Calculated properties

compound & system & method & remark & result \\
\hline
one Cl atom on free-standing graphene with a six-atom hole (one ring) whose 6 rim atoms are replaced by N & at the transition state for passing through & RPBE-D3(0) on r2SCAN+rVV10 geometries & - & net spin moment 1.41 μB \\
an O vacancy with added H near the interface of amorphous Al2O3 on amorphous In3GaZn2O8 & 0.6 Å into the amorphous In3GaZn2O8 from interface 2 & DFT-HSE06 & one site in one model & net spin moment (charge state +1) 0.00 μB; length of the H atom's shortest bond, to Al (charge state +1) 1.673 Å; intrinsic atomic orbital (IAO) charge of the H atom (charge state +1) -0.24 e \\
O-deficient site (V_O) with added H close to the a-Al2O3/a-InGaZnO4 interface & 5.1 Å into the amorphous Al2O3 from interface 1 & DFT-HSE06 & one site in one model; the passivant doesn't stay bonded at the defect & net spin moment (charge state +3) 0.00 μB; length of the H atom's shortest bond, to O (charge state +3) 0.967 Å; intrinsic atomic orbital (IAO) charge of the H atom (charge state +3) 0.42 e \\
H_i point defect near the interface of a-HfO2 on a-InGaZnO4 & 5.6 Å into the amorphous HfO2 from interface 2, bonded to 1 O at charge +1, bonded to 2 Hf at charge -1 & DFT-HSE06 & one site in one model & net spin moment (charge state -1) 0.00 μB; length of the H atom's shortest bond, to Hf (charge state -1) 1.925 Å; intrinsic atomic orbital (IAO) charge of the H atom (charge state -1) -0.26 e \\
W_Mo–H_ad defect pair in a free-standing trigonal-prismatic (2H) MoS2 monolayer & - & DFT-HSE06 & such sites, shapes and spins missed their lab check & net spin moment (charge 0) 1 μB; distance from the W atom to its nearest neighbour, S (charge 0) 2.39 Å; Bader charge of the W atom (charge 0) 1.50 e; distance from the H atom to its nearest neighbour, S (charge 0) 1.38 Å; height of the H atom above the sheet's outer atomic plane (charge 0) 1.11 Å; Bader charge of the H atom (charge 0) 0.03 e \\
N dangling bond (backed by three Ga) with added H near the interface of Al2O3 on Al0.25Ga0.75N(0001) & 1.2 Å into the Al0.25Ga0.75N from interface 2, the N face, (000-1), of Al0.25Ga0.75N against Al2O3 & DFT-HSE06 & one site in one model & net spin moment (charge state 0) 0.00 μB \\
H interstitial at the SiO2/Si0.75Ge0.25(001) interface (Si0.75Ge0.25 strained to Si) & 8.3 Å into the Si0.75Ge0.25 from interface 1, bonded to 1 Ge + 1 Si at charge +1, bonded to 1 Si at charge -1 & DFT-HSE06 & one site in one model & net spin moment (charge state -1) 0.00 μB; length of the H atom's shortest bond, to Si (charge state -1) 1.657 Å; intrinsic atomic orbital (IAO) charge of the H atom (charge state -1) -0.22 e \\
an O vacancy near the interface of amorphous Al2O3 on amorphous InGa3Zn2O8 & 4.2 Å into the amorphous Al2O3 from interface 1, at a site bonded to 4 Al & DFT-HSE06 & one site in one model & net spin moment (charge state 0) 0.00 μB; shortest distance across the vacancy, Al-Al (charge state 0) 2.85 Å \\
an adatom of Ru on free-standing monolayer h-BN & - & DFT-HSE06 & the spin is unsure; such sites, shapes and spins missed their lab check & net spin moment (charge -1) 3 μB \\
one Kr atom on free-standing graphene with a ten-atom hole (two fused rings) whose 8 rim atoms each carry one H & in its physisorption well & r2SCAN+rVV10 & - & net spin moment 0.00 μB \\
an adatom of Se on free-standing monolayer SnSe (puckered) & - & DFT-HSE06 & such sites, shapes and spins missed their lab check & net spin moment (charge +2) 0.0 μB; net spin moment (charge +1) 1 μB; net spin moment (charge 0) 0.0 μB; net spin moment (charge -1) 1 μB; net spin moment (charge -2) 0.0 μB \\
Si DB backed by three C atoms near the interface of SiO2 with the polar faces of 4H-SiC, interface model 2 & 0.8 Å into the 4H-SiC from interface 1, the Si face, (0001), of 4H-SiC against SiO2 & DFT-HSE06 & one site in one model & net spin moment (charge state -1) 0.00 μB; length of the Si atom's shortest bond, to C (charge state -1) 1.977 Å; intrinsic atomic orbital (IAO) charge of the Si atom (charge state -1) 0.30 e \\
Ag_Pt point defect in suspended monolayer 1T-PtS2 & - & DFT-HSE06 & the spin is unsure; such sites, shapes and spins missed their lab check & net spin moment (charge -1) 0.0 μB \\
Rh_Mo defect in a free-standing 2H-MoSe2 monolayer & - & DFT-HSE06 & such sites, shapes and spins missed their lab check & net spin moment (charge +2) 1 μB; distance from the Rh atom to its nearest neighbour, Se (charge +2) 2.44 Å; Bader charge of the Rh atom (charge +2) 0.07 e; distance from the Rh atom to its nearest neighbour, Se (charge +1) 2.42 Å; Bader charge of the Rh atom (charge +1) 0.07 e; distance from the Rh atom to its nearest neighbour, Se (charge 0) 2.43 Å \\
Si dangling bond back-bonded to three Si atoms near the HfO2/Si(001) interface & 0.7 Å into the Si from interface 2, the lower (001) face of Si against HfO2 & DFT-HSE06 & one site in one model & net spin moment (charge state +1) 0.00 μB; length of the Si atom's shortest bond, to Si (charge state +1) 2.272 Å; intrinsic atomic orbital (IAO) charge of the Si atom (charge state +1) 0.18 e \\
O vacancy with added N near the interface of SiO2 on Si3N4 & 0.2 Å into the amorphous Si3N4 from interface 1 & DFT-HSE06 & one site in one model & net spin moment (charge state 0) 1 μB; length of the N atom's shortest bond, to Si (charge state 0) 1.695 Å; intrinsic atomic orbital (IAO) charge of the N atom (charge state 0) -0.81 e; largest Hirshfeld spin of one atom, on N (charge state 0) 0.70 μB \\
V_O near the m-HfO2(001)/a-SiO2 interface & 0.6 Å into the amorphous SiO2 from interface 1, at a site bonded to 1 Hf + 1 Si & DFT-HSE06 & one site in one model & net spin moment (charge state +2) 0.00 μB; shortest distance across the vacancy, Si-Hf (charge state +2) 4.31 Å \\
interstitial H near Si3N4-covered polar faces of GaN & 5.4 Å into the GaN from interface 2, the N face, (000-1), of GaN against Si3N4, bonded to 1 Ga + 1 N at charge +1, bonded to 3 Ga at charge -1 & DFT-HSE06 & one site in one model; the H stays a proton, with its electrons on the stack's own atoms & net spin moment (charge state 0) 1 μB; length of the H atom's shortest bond, to N (charge state 0) 1.042 Å; intrinsic atomic orbital (IAO) charge of the H atom (charge state 0) 0.20 e; largest Hirshfeld spin of one atom, on Ga (charge state 0) 0.29 μB \\
singly coordinated O bonded to one Hf near the a-HfO2/monolayer WSe2 interface & 1.3 Å into the amorphous HfO2 from interface 1 & HSE06+D3(BJ) & one site in one model & net spin moment (charge state +1) 0.00 μB; length of the O atom's shortest bond, to Se (charge state +1) 1.722 Å; intrinsic atomic orbital (IAO) charge of the O atom (charge state +1) -0.78 e \\
W_Ga + H near the interface of amorphous HfO2 on amorphous InGa3Zn2O8 & 1.5 Å into the amorphous InGa3Zn2O8 from interface 1 & DFT-HSE06 & one site in one model & net spin moment (charge state 0) 2 μB; largest Hirshfeld spin of one atom, on W (charge state 0) 1.49 μB \\
O-deficient site (V_O) with added H close to the a-SiO2/a-InGaZnO4 interface & 1.6 Å into the amorphous SiO2 from interface 1 & DFT-HSE06 & one site in one model; the passivant doesn't stay bonded at the defect & net spin moment (charge state +1) 0.00 μB; length of the H atom's shortest bond, to O (charge state +1) 0.968 Å; intrinsic atomic orbital (IAO) charge of the H atom (charge state +1) 0.43 e \\
an N vacancy near the interface of Si4O5N2 on Si(001) & 2.1 Å into the amorphous Si4O5N2 from interface 1, at a site bonded to 3 Si & DFT-HSE06 & one site in one model & net spin moment (charge state -1) 0.00 μB; shortest distance across the vacancy, Si-Si (charge state -1) 2.47 Å \\
V_O–N complex near the a-Al2O3/bixbyite In2O3(001) interface & 0.0 Å into the bixbyite In2O3 from interface 1 & DFT-HSE06 & one site in one model & net spin moment (charge state +2) 1 μB; length of the N atom's shortest bond, to O (charge state +2) 1.342 Å; intrinsic atomic orbital (IAO) charge of the N atom (charge state +2) -0.30 e; largest Hirshfeld spin of one atom, on N (charge state +2) 0.63 μB \\
interstitial Mo in a-Si:H with 10 at.% H & charge +2, mean over cells' lowest sites & DFT-r2SCAN & a learned potential made the glass; charge or spin leaves the guest in some cells & net spin moment 0 μB \\